r2SCAN + T-matrix and Boltzmann transport run on indium gallium zinc oxide (#160), Nb substituting for In (Nb_{In}), ordered host, 1×10²⁰ defects per cm³ in charge state +2, at 300 K, within the RTA, excluding free-carrier scattering (remark: this method missed its lab check on dopants that give free carriers; the defect's scattering is probably a little low; the change in the bonds probably reaches beyond the atoms calculated; the real, disordered material conducts heat much less well) finished: phonon mean free path ℓ at which the normalised accumulated κ is 50% = 190 nm